| compound | space group | case | theory | remark | result |
|---|---|---|---|---|---|
| alpha-Al2O3 | R-3c | Re on Al's site, net spin 3 μB at charge +1 and 2 μB at charge 0 | DD-r2SCAN | from an extrapolated curve; such barriers missed their lab check, and real ones can be far lower | ΔEb for electron capture, q = +1 (classical, from potential energy curves along the configuration coordinate) 2.46 eV |
| diamond-cubic Ge | Fd-3m | Bi on Ge's site next to P on Ge's site, net spin 1 μB at charge +1 and 0 μB at charge 0 | r²SCAN | one charge is never the lowest (negative U); it has rearranged away from the named sites; one vibration describes it poorly; such barriers missed their lab check, and real ones can be far lower | classical hole capture barrier at charge 0 from the configuration coordinate diagram 0.12 eV |
| MgO | Fm-3m | N on O's site, net spin 1 μB at charge +4 and 0 μB at charge +3 | r²SCAN | it has rearranged away from the named sites; the spin is unsure; an unsure charge correction; one charge would lose its carrier to a band; such barriers missed their lab check, and real ones can be far lower | classical hole capture barrier at charge +3 from the configuration coordinate diagram 0.75 eV |
| monoclinic HfO2 | P21/c | Ti on Hf's site next to interstitial H, net spin 0 μB at charge -1 and 1 μB at charge -2, in a metastable form at charge -1 | HSE06 | one charge is never the lowest (negative U); the pair isn't bound at some charges; the host also self-traps holes; such barriers missed their lab check, and real ones can be far lower | classical hole capture barrier at charge -2 from the configuration coordinate diagram 2.48 eV; nonradiative hole capture barrier in the Marcus approximation, charge state -2 before capture 1.93 eV |
| IGZO (InGaZnO4) | P2/m | Al-Li pair (Al_Zn–Li_Zn), cation-ordered structure, total magnetic moment 1 μB for q = +1 and 0 μB for q = 0 | HISS | such barriers missed their lab check, and real ones can be far lower | ΔEb for electron capture, q = +1 (classical, from potential energy curves along the configuration coordinate) 0.68 eV |
| monoclinic gallia | - | N-vacancy pair (N_O–V_Ga), mean bond lengths 1.84 Å to the 4 O neighbours of the Ga site and 1.87 Å to the 3 Ga neighbours of the O site, net magnetization 0 μB at charge -2 and 1 μB at charge -3 | HSE06 | one charge is never the lowest (negative U); a lower electronic state was found; the pair isn't bound at some charges; one vibration describes it poorly; from an extrapolated curve; such barriers missed their lab check, and real ones can be far lower | ΔEb for electron capture, q = -2 (classical, from potential energy curves along the configuration coordinate) 0.60 eV; nonradiative electron capture barrier in the Marcus approximation, charge state -2 before capture 0.27 eV |
| alpha-quartz silicon dioxide | - | Sn-H pair (Sn_Si–H_i), net spin moment: 1 μB for charge 0, 0 μB for charge -1 | DD-r2SCAN | it has rearranged away from the named sites; the carrier changes its orbital on the way; from an extrapolated curve; such barriers missed their lab check, and real ones can be far lower | ΔEb for electron capture, q = 0 (classical, from potential energy curves along the configuration coordinate) 2.40 eV |
| rutile titania | P42/mnm | Co-for-Ti substitution, net spin moment: 2 μB for charge +1, 1 μB for charge 0 | DD-r2SCAN | one charge is never the lowest (negative U); the same atoms are lower as another defect; depends on the cell's size; such barriers missed their lab check, and real ones can be far lower | ΔEb for electron capture, q = +1 (classical, from potential energy curves along the configuration coordinate) 1.45 eV |